First-principles data

Compound & Symmetry & System & Method & Shortest H–Zr bond length at the defect (72-site supercell, single k-point) [Å] \\
\hline
monoclinic O₂Zr & No. 14 & H-Cl pair (Hᵢ–Cl(O)), defect charge -1, O site with CN = 3, C1 point symmetry & PBEsol at r²SCAN's lattice & 1.957 \\